DFT results

With ωB97M-V//r2SCAN+rVV10, we obtain for the etch step *Al + *OH + HF(g) + HF(g) → *Al-F + HF(g) + H2O(g) (HF turning OH into H2O, with a second HF as the proton's relay) on hydroxyl-terminated α-Al2O3(0001) with 15.3 bridging OH groups per nm² (1.37 nm² surface cell) (remark: not checked against measurements; a better way to the gas may need less; a surface atom is also pulled from its site) a desorption energy (E_des) of both product molecules of 2.21 eV.

With RPBE//r2SCAN+rVV10, we obtain for the etch step (*O)SiF3 + HF(g) + NH3(g) → *OH + NH3(g) + SiF4(g) (HF breaking the last Si-O back bond, with NH3 as the proton's relay; once the site has reacted with 2 HF) on amorphous SiO2 surface bearing 4.1 OH per square nanometre (Si site with initial d(Si–F) = 1.57, 1.57, 1.57 Å and d(Si–O) = 1.59 Å, 1.45 nm² supercell) (remark: not checked against measurements; one patch of a glass that a learned potential made; one site of one small amorphous model; the surface is metastable, as it has a lower form) a desorption energy (E_des) of both product molecules of -0.06 eV.

Calculations on the etch step *In + *OH + HF(g) + HF(g) → *In-F + HF(g) + H2O(g) (HF turning OH into H2O, with a second HF as the proton's relay) on hydroxylated bixbyite In2O3 (111) surface at a bridging-OH density of 3.4 nm⁻² (1.78 nm² surface cell) with rev-vdW-DF2//r2SCAN+rVV10 (remark: not checked against measurements; includes a rearrangement after desorption) yield a combined desorption energy of the two volatile products of 1.66 eV.